Simulation summary

Calculations on Mn2PtGe (P4/mmm) with r2SCAN yield an electric field gradient (EFG) V_zz at manganese nuclei of -3.13 ×10²¹ V/m², a quadrupole asymmetry parameter for manganese of 0.87, a magnitude of the Mn quadrupole coupling constant of 25.0 MHz, a highest ν_NQR(Mn) of 6.75 MHz, an electric field gradient (EFG) V_zz at germanium nuclei of -6.43 ×10²¹ V/m² and a quadrupole asymmetry parameter for germanium of 0.00.
With r2SCAN, we obtain for rhombohedral Sc4Ru2RhSn (R-3m) an electric field gradient (EFG) V_zz at tin nuclei of -0.33 ×10²¹ V/m² and a quadrupole asymmetry parameter for tin of 0.00.
With r²SCAN+rVV10, we obtain for monoclinic Ca3CeTh2P6 (C2/m) an electric field gradient (EFG) V_zz at cerium nuclei of 4.23 ×10²¹ V/m², a quadrupole asymmetry parameter for cerium of 0.06, an electric field gradient (EFG) V_zz at thorium nuclei of 9.53 ×10²¹ V/m², a quadrupole asymmetry parameter for thorium of 0.02, a magnitude of the Th quadrupole coupling constant of 717 MHz and a highest ν_NQR(Th) of 215 MHz.
Calculations on CaSn(SO4)3 (R3c) with r2SCAN yield an electric field gradient (EFG) V_zz at calcium nuclei of 1.50 ×10²¹ V/m², a quadrupole asymmetry parameter for calcium of 0.00, a magnitude of the Ca quadrupole coupling constant of 1.48 MHz, a highest ν_NQR(Ca) of 0.316 MHz, an electric field gradient (EFG) V_zz at tin nuclei of -1.58 ×10²¹ V/m² and a quadrupole asymmetry parameter for tin of 0.00.
Calculations on trigonal CoSnTeO6 (P-31c) with r²SCAN+U yield an electric field gradient (EFG) V_zz at cobalt nuclei of 8.43 ×10²¹ V/m², a quadrupole asymmetry parameter for cobalt of 0.00, a magnitude of the Co quadrupole coupling constant of 85.6 MHz, a highest ν_NQR(Co) of 18.3 MHz, an electric field gradient (EFG) V_zz at tin nuclei of 7.91 ×10²¹ V/m² and a quadrupole asymmetry parameter for tin of 0.00.
With r2SCAN, we obtain for monoclinic Pd5B (Cm) an electric field gradient (EFG) V_zz at boron nuclei of -0.23 ×10²¹ V/m², a quadrupole asymmetry parameter for boron of 0.38, a magnitude of the B quadrupole coupling constant of 0.224 MHz and a highest ν_NQR(B) of 0.114 MHz.
With r²SCAN+rVV10, we obtain for monoclinic Rb2PbThSe4 (P2/m) an electric field gradient (EFG) V_zz at lead nuclei of 6.53 ×10²¹ V/m², a quadrupole asymmetry parameter for lead of 0.13, an electric field gradient (EFG) V_zz at thorium nuclei of 16.2 ×10²¹ V/m², a quadrupole asymmetry parameter for thorium of 0.86, a magnitude of the Th quadrupole coupling constant of 1216 MHz and a highest ν_NQR(Th) of 329 MHz.
Calculations on Sr3InAs3 (Cmce) with r²SCAN+rVV10 yield an electric field gradient (EFG) V_zz at indium nuclei of -5.43 ×10²¹ V/m², a quadrupole asymmetry parameter for indium of 0.57, a magnitude of the In quadrupole coupling constant of 101 MHz and a highest ν_NQR(In) of 16.4 MHz.
Calculations on cubic Ca6Si2ON (Fm-3m) with r2SCAN yield an electric field gradient (EFG) V_zz at calcium nuclei of -6.92 ×10²¹ V/m², a quadrupole asymmetry parameter for calcium of 0.00, a magnitude of the Ca quadrupole coupling constant of 6.83 MHz, a highest ν_NQR(Ca) of 1.46 MHz, an electric field gradient (EFG) V_zz at silicon nuclei of 0.00 ×10²¹ V/m² and an electric field gradient (EFG) V_zz at oxygen nuclei of 0.00 ×10²¹ V/m².
With r2SCAN, we obtain for monoclinic Sr2PbTiO6 (P2_1/c) an electric field gradient (EFG) V_zz at titanium nuclei of 0.29 ×10²¹ V/m², a quadrupole asymmetry parameter for titanium of 0.56, a magnitude of the Ti quadrupole coupling constant of 1.72 MHz and a highest ν_NQR(Ti) of 0.356 MHz.
Calculations on hexagonal LiBH4 (P63mc) with r2SCAN yield an electric field gradient (EFG) V_zz at lithium nuclei of 0.123 ×10²¹ V/m², a quadrupole asymmetry parameter for lithium of 0.00, a magnitude of the Li quadrupole coupling constant of 0.119 MHz, a highest ν_NQR(Li) of 0.060 MHz, an electric field gradient (EFG) V_zz at boron nuclei of 0.152 ×10²¹ V/m² and a quadrupole asymmetry parameter for boron of 0.00.
With r2SCAN, we obtain for orthorhombic Sr2Zn3Sn5 (Ibam) an electric field gradient (EFG) V_zz at strontium nuclei of -0.72 ×10²¹ V/m², a quadrupole asymmetry parameter for strontium of 0.82, a magnitude of the Sr quadrupole coupling constant of 5.28 MHz and a highest ν_NQR(Sr) of 0.830 MHz.
With r2SCAN, we obtain for KAc2NbO6 (C2/m) an electric field gradient (EFG) V_zz at potassium nuclei of 1.76 ×10²¹ V/m², a quadrupole asymmetry parameter for potassium of 0.58, a magnitude of the K quadrupole coupling constant of 2.56 MHz, a highest ν_NQR(K) of 1.35 MHz, an electric field gradient (EFG) V_zz at niobium nuclei of 9.31 ×10²¹ V/m² and a quadrupole asymmetry parameter for niobium of 0.04.
Calculations on monoclinic Rb3NbBr6 (P2_1/c) with r²SCAN+rVV10 yield an electric field gradient (EFG) V_zz at niobium nuclei of -12.9 ×10²¹ V/m², a quadrupole asymmetry parameter for niobium of 0.39, a magnitude of the Nb quadrupole coupling constant of 100 MHz and a highest ν_NQR(Nb) of 16.5 MHz.
With r2SCAN, we obtain for ZrV2Al4 (I4/mmm) an electric field gradient (EFG) V_zz at zirconium nuclei of 3.30 ×10²¹ V/m², a quadrupole asymmetry parameter for zirconium of 0.00, a magnitude of the Zr quadrupole coupling constant of 14.0 MHz, a highest ν_NQR(Zr) of 4.21 MHz, an electric field gradient (EFG) V_zz at vanadium nuclei of -5.58 ×10²¹ V/m² and a quadrupole asymmetry parameter for vanadium of 0.00.
With r2SCAN, we obtain for tetragonal Rh14CuZn (P4/mmm) an electric field gradient (EFG) V_zz at copper nuclei of 1.10 ×10²¹ V/m², a quadrupole asymmetry parameter for copper of 0.00, a magnitude of the Cu quadrupole coupling constant of 5.85 MHz, a highest ν_NQR(Cu) of 2.92 MHz, an electric field gradient (EFG) V_zz at zinc nuclei of 0.46 ×10²¹ V/m² and a quadrupole asymmetry parameter for zinc of 0.00.
Calculations on monoclinic Cs2TcI4Br2 (C2/m) with r²SCAN+rVV10 yield an electric field gradient (EFG) V_zz at bromine nuclei of 31.5 ×10²¹ V/m², a quadrupole asymmetry parameter for bromine of 0.09, a magnitude of the Br quadrupole coupling constant of 235 MHz and a highest ν_NQR(Br) of 118 MHz.
With r²SCAN+rVV10, we obtain for monoclinic Pt2CrS6 (C2/m) an electric field gradient (EFG) V_zz at chromium nuclei of 1.50 ×10²¹ V/m², a quadrupole asymmetry parameter for chromium of 0.09, a magnitude of the Cr quadrupole coupling constant of 5.43 MHz and a highest ν_NQR(Cr) of 2.72 MHz.
With r²SCAN+rVV10, we obtain for monoclinic C11H14Cl3NO3 (P2_1) an electric field gradient (EFG) V_zz at nitrogen nuclei of 2.64 ×10²¹ V/m², a quadrupole asymmetry parameter for nitrogen of 0.32, a magnitude of the N quadrupole coupling constant of 1.31 MHz and a highest ν_NQR(N) of 1.08 MHz.
Calculations on CaLaZn4 (Imm2) with r2SCAN yield an electric field gradient (EFG) V_zz at calcium nuclei of -1.06 ×10²¹ V/m², a quadrupole asymmetry parameter for calcium of 0.15, a magnitude of the Ca quadrupole coupling constant of 1.05 MHz, a highest ν_NQR(Ca) of 0.224 MHz, an electric field gradient (EFG) V_zz at lanthanum nuclei of 7.51 ×10²¹ V/m² and a quadrupole asymmetry parameter for lanthanum of 0.62.
With r2SCAN, we obtain for Hf5C4N (Immm) an electric field gradient (EFG) V_zz at nitrogen nuclei of 0.70 ×10²¹ V/m², a quadrupole asymmetry parameter for nitrogen of 0.86, a magnitude of the N quadrupole coupling constant of 0.345 MHz and a highest ν_NQR(N) of 0.333 MHz.
Calculations on monoclinic Nb2MoSe6 (C2/m) with r²SCAN+rVV10 yield an electric field gradient (EFG) V_zz at niobium nuclei of -7.25 ×10²¹ V/m², a quadrupole asymmetry parameter for niobium of 0.02, a magnitude of the Nb quadrupole coupling constant of 56.1 MHz, a highest ν_NQR(Nb) of 9.35 MHz, an electric field gradient (EFG) V_zz at molybdenum nuclei of -10.3 ×10²¹ V/m² and a quadrupole asymmetry parameter for molybdenum of 0.48.
Calculations on rhombohedral KCu2AsBr6 (R-3) with r²SCAN+rVV10 yield an electric field gradient (EFG) V_zz at bromine nuclei of 27.9 ×10²¹ V/m², a quadrupole asymmetry parameter for bromine of 0.76, a magnitude of the Br quadrupole coupling constant of 208 MHz and a highest ν_NQR(Br) of 114 MHz.
Calculations on monoclinic La4PdAl (P2_1/m) with r2SCAN yield an electric field gradient (EFG) V_zz at palladium nuclei of -13.1 ×10²¹ V/m², a quadrupole asymmetry parameter for palladium of 0.91, a magnitude of the Pd quadrupole coupling constant of 209 MHz, a highest ν_NQR(Pd) of 56.2 MHz, an electric field gradient (EFG) V_zz at aluminum nuclei of 0.65 ×10²¹ V/m² and a quadrupole asymmetry parameter for aluminum of 0.89.